Within r²SCAN, Si substituting for P in CaCu4P2 (R-3m) (1 in 8) is found to have a lattice constant a of 3.996 Å, a lattice constant c of 22.51 Å, a mean distance from the doped site to its 4 nearest neighbours of 2.367 Å and a change in volume per atom of 0.701 %.
A Mn-on-Ni substitution (Mn(Ni)) in A15 V3Ni (1 in 8) was studied in r²SCAN, where its lattice constant a equals 4.636 Å, its mean distance from the doped site to its 12 nearest neighbours equals 2.575 Å and its change in volume per atom equals 0.020 %.
Within r²SCAN, CuI3 (P-1) is found to have a lattice constant a of 6.548 Å, a lattice constant b of 7.053 Å and a lattice constant c of 7.090 Å.
As measured, B (R-3m) has a = 4.91, c = 12.57 Å (α-rhombohedral). alpha-B was studied in HSE, where its lattice constant a equals 4.878 Å and its lattice constant c equals 12.49 Å.
Within r²SCAN, a vanadium-on-Ta substitution (17-fold site) in Ta5Si3N (P63/mcm, no. 193) (10% V) is found to have a lattice constant a of 7.403 Å, a lattice constant c of 5.366 Å, a mean distance from the doped site to its 2 nearest neighbours of 2.134 Å and a change in volume per atom of -1.137 %.
Ti5Mn4Cu (P4/mmm, no. 123) was studied in GGA-PBEsol, where its lattice constant a equals 2.962 Å, its lattice constant c equals 14.82 Å, its density equals 6.674 g/cm³, its mean distance to the nearest neighbour equals 2.535 Å and its shortest distance between two atoms equals 2.480 Å.
Sr3Pd4Bi2Sb2 (P-3m1, no. 164) was studied in r²SCAN, where its lattice constant a equals 4.793 Å and its lattice constant c equals 14.22 Å.
Within r²SCAN, a Co-on-Ni substitution (Co(Ni)) (site 1 of 2) in Hf2TiPd2Ni2Sb4 (P1, no. 1) (1 in 6) is found to have a lattice constant a of 4.073 Å, a lattice constant b of 6.780 Å, a lattice constant c of 7.611 Å, a mean distance from the doped site to its 9 nearest neighbours of 2.640 Å and a change in volume per atom of -0.241 %.
A Pd-on-Hf substitution (Pd(Hf)) in B1 HfC (25% Pd) was studied in r²SCAN, where its lattice constant a equals 4.610 Å, its mean distance from the doped site to its 6 nearest neighbours equals 2.305 Å and its change in volume per atom equals -1.956 %.
MnRuCoGa (F-43m, no. 216) was studied in r²SCAN, where its lattice constant a equals 5.841 Å, its density equals 9.490 g/cm³, its mean distance to the nearest neighbour equals 2.529 Å and its shortest distance between two atoms equals 2.529 Å.
In4Al19GeAs4Sb20 (P3m1) was studied in r²SCAN, where its lattice constant a equals 8.745 Å and its lattice constant c equals 21.30 Å.
Within r²SCAN, a Be-on-Ge substitution (Be(Ge)) in wurtz-stannite Ag2CdGeS4 (1 in 4) is found to have a lattice constant a of 7.644 Å, a lattice constant b of 7.098 Å, a lattice constant c of 6.617 Å, a mean distance from the doped site to its 4 nearest neighbours of 2.096 Å and a change in volume per atom of -2.393 %.
La2NiCuSi4 (C2, no. 5) was studied in r²SCAN, where its lattice constant a equals 4.250 Å, its lattice constant b equals 16.78 Å and its lattice constant c equals 4.112 Å.
Within r²SCAN, ScPdAg (Cmcm, no. 63) is found to have a lattice constant a of 3.502 Å, a lattice constant b of 13.87 Å, a lattice constant c of 4.326 Å, a density of 8.197 g/cm³, a mean distance to the nearest neighbour of 2.794 Å and a shortest distance between two atoms of 2.793 Å.
A vanadium-on-Ag substitution in 2H delafossite AgAlO2 (1 in 8) was studied in r²SCAN, where its lattice constant a equals 2.880 Å, its lattice constant c equals 12.25 Å, its mean distance from the doped site to its 2 nearest neighbours equals 2.016 Å and its change in volume per atom equals -0.098 %.
A W-on-Zr substitution (W(Zr)) in WC-type ZrTe (1 in 18) was studied in r²SCAN, where its lattice constant a equals 3.800 Å, its lattice constant c equals 3.842 Å, its mean distance from the doped site to its 6 nearest neighbours equals 2.856 Å and its change in volume per atom equals -0.974 %.
Within r²SCAN, Co3AsO8 (R-3m, no. 166) is found to have a lattice constant a of 5.588 Å and a lattice constant c of 13.68 Å.
Within r²SCAN, TaMo8 (I4/mmm, no. 139) is found to have a lattice constant a of 9.495 Å, a lattice constant c of 3.168 Å, a density of 11.03 g/cm³, a mean distance to the nearest neighbour of 2.717 Å and a shortest distance between two atoms of 2.691 Å.
BiSb5Te9 (P3m1, no. 156) was studied in r2SCAN+D3(BJ), where its lattice constant a equals 4.295 Å and its lattice constant c equals 31.08 Å.
Within r²SCAN, Al substituting for Zn in KZnSb (P-6m2) (1 in 8) is found to have a lattice constant a of 4.522 Å, a lattice constant c of 5.386 Å, a mean distance from the doped site to its 3 nearest neighbours of 2.648 Å and a change in volume per atom of 0.869 %.
Within r²SCAN, an Au-on-K substitution (Au(K)) in KLaO2 (P63/mmc, no. 194) (1 in 8) is found to have a lattice constant a of 3.720 Å, a lattice constant c of 12.63 Å, a mean distance from the doped site to its 6 nearest neighbours of 2.848 Å and a change in volume per atom of 0.915 %.
Within r²SCAN, an Al-on-Si substitution (Al(Si)) in Ba2SiS4 (P21/m, no. 11) (1 in 4) is found to have a lattice constant a of 6.761 Å, a lattice constant b of 6.600 Å, a lattice constant c of 9.019 Å, a mean distance from the doped site to its 4 nearest neighbours of 2.244 Å and a change in volume per atom of -0.371 %.
Within r²SCAN, a Zn-on-Al substitution (Zn(Al)) (site 2 of 2) in Ga3Al4N7 (R-3m, no. 166) (25% Zn) is found to have a lattice constant a of 2.931 Å, a lattice constant c of 50.73 Å, a mean distance from the doped site to its 6 nearest neighbours of 2.167 Å and a change in volume per atom of 2.936 %.
Cd2Hg8S5Se5 (Cm) was studied in r²SCAN, where its lattice constant a equals 30.40 Å, its lattice constant b equals 4.285 Å, its lattice constant c equals 8.568 Å and its β of the conventional cell equals 98.09 °.